DFT results

Task: estimate the PBEsol result for the Se_Ga^{×} defect (site 2 of 2) in defect chalcopyrite HgGa2Se4 (35 atoms/cell).
Answer: net spin moment of the cell 1 μB

Task: estimate the HSE06 result for the B_Be defect in α-BeI2 (space group Ibam) (10% B substitution) (remark: doubtful).
Answer: net spin moment of the cell 1 μB

Q: What does LDA give for the V_Sc^{×} defect (site 1 of 2) in tetragonal YSc2InN4 (space group I-4m2) (biaxially strained by -0.75% in the (001) plane, cell of 40 atoms) (remark: doubtful: the moment doesn't fit the electron count, so bands are partly filled on this k-mesh)?
A: The net spin moment of the cell is 1.315 μB and the largest spin moment on one atom is 0.299 μB.

Task: estimate the r2SCAN+D3(BJ) result for the O_Cl defect (site 2 of 4) in triclinic SbI3Cl8 (space group P-1) (substitution level 1/24).
Answer: net spin moment of the cell 1 μB and largest spin moment on one atom 0.409 μB

Task: estimate the PBEsol result for a neutral Ge vacancy in Ge (space group P-3m1) (under +1.5% of biaxial strain in the (0001) plane, 36-atom cell).
Answer: net spin moment of the cell 0.005 μB and largest spin moment on one atom 0.000 μB

Task: estimate the PBE result for a neutral B interstitial in GaBSb2 (space group P-4m2) (64-atom cell) (remark: doubtful: the moment doesn't fit the electron count, so bands are partly filled on this k-mesh).
Answer: net spin moment of the cell 0.634 μB and largest spin moment on one atom 0.048 μB

Q: What does PBE+D3(BJ) give for a neutral P vacancy (site 1 of 3) in Ga5AlP3As3 (space group Pm) (24-atom cell) (remark: doubtful: the moment doesn't fit the electron count, so bands are partly filled on this k-mesh)?
A: The net spin moment of the cell is 0.760 μB and the largest spin moment on one atom is 0.219 μB.

Task: estimate the PBEsol+U result for the N_O defect in hexagonal TiO2 (space group P6_222) (16.7% N substitution).
Answer: net spin moment of the cell 1 μB and largest spin moment on one atom 0.537 μB